Simulation summary

monoclinic Ga2HgCl8 (C2/m) by r2SCAN+rVV10 shifted to the HSE06 gap => lowest photon energy with direct absorption coefficient α_dir ≥ 1 μm⁻¹ 4.17 eV, computed excess of the optical onset over the energy gap 0.15 eV, lowest photon energy with direct absorption coefficient α_dir ≥ 10 μm⁻¹ 4.60 eV, α_dir(589 nm) 0.00 per μm, η_max of an ideal 0.5 μm thick solar cell (direct transitions only) 0.0 %
BaNb4O11 (P6322) by r2SCAN shifted to the HSE06 gap => lowest photon energy with direct absorption coefficient α_dir ≥ 1 μm⁻¹ 4.30 eV, computed excess of the optical onset over the energy gap 0.17 eV, lowest photon energy with direct absorption coefficient α_dir ≥ 10 μm⁻¹ 4.45 eV, α_dir(589 nm) 0.00 per μm, η_max of an ideal 0.5 μm thick solar cell (direct transitions only) 0.0 %
orthorhombic SnB5O7F3 (Cmc2_1) by r2SCAN shifted to the HSE06 gap => lowest photon energy with direct absorption coefficient α_dir ≥ 1 μm⁻¹ 6.45 eV, computed excess of the optical onset over the energy gap 0.17 eV, lowest photon energy with direct absorption coefficient α_dir ≥ 10 μm⁻¹ 6.46 eV, α_dir(589 nm) 0.00 per μm, η_max of an ideal 0.5 μm thick solar cell (direct transitions only) 0.0 %
melilite-type ZnPb2Si2O7 by r2SCAN shifted to the HSE06 gap => lowest photon energy with direct absorption coefficient α_dir ≥ 1 μm⁻¹ 4.73 eV, computed excess of the optical onset over the energy gap 0.56 eV, lowest photon energy with direct absorption coefficient α_dir ≥ 10 μm⁻¹ 5.46 eV, α_dir(589 nm) 0.00 per μm, η_max of an ideal 0.5 μm thick solar cell (direct transitions only) 0.0 %
rhombohedral LaSAt (R-3m) by r2SCAN shifted to the HSE06 gap + spin-orbit coupling => lowest photon energy with direct absorption coefficient α_dir ≥ 1 μm⁻¹ 3.20 eV, computed excess of the optical onset over the energy gap 0.53 eV, lowest photon energy with direct absorption coefficient α_dir ≥ 10 μm⁻¹ 3.42 eV, α_dir(589 nm) 0.00 per μm, η_max of an ideal 0.5 μm thick solar cell (direct transitions only) 2.3 %
Np(PO4)F (C2/m) by r2SCAN shifted to the HSE06 gap => lowest photon energy with direct absorption coefficient α_dir ≥ 1 μm⁻¹ 3.73 eV, computed excess of the optical onset over the energy gap 0.03 eV, lowest photon energy with direct absorption coefficient α_dir ≥ 10 μm⁻¹ 5.53 eV, α_dir(589 nm) 0.00 per μm, η_max of an ideal 0.5 μm thick solar cell (direct transitions only) 0.4 %
tetragonal MoFrF4 (P4/mbm) by r2SCAN+U shifted to the HSE06 gap => lowest photon energy with direct absorption coefficient α_dir ≥ 1 μm⁻¹ 4.81 eV, computed excess of the optical onset over the energy gap 1.18 eV, lowest photon energy with direct absorption coefficient α_dir ≥ 10 μm⁻¹ 4.86 eV, α_dir(589 nm) 0.00 per μm, η_max of an ideal 0.5 μm thick solar cell (direct transitions only) 0.0 %
orthorhombic Ti2CoBa4O10 (Cmce) by r2SCAN+U shifted to the HSE06 gap => lowest photon energy with direct absorption coefficient α_dir ≥ 1 μm⁻¹ 3.25 eV, computed excess of the optical onset over the energy gap 0.13 eV, lowest photon energy with direct absorption coefficient α_dir ≥ 10 μm⁻¹ 3.71 eV, α_dir(589 nm) 0.00 per μm, η_max of an ideal 0.5 μm thick solar cell (direct transitions only) 2.3 %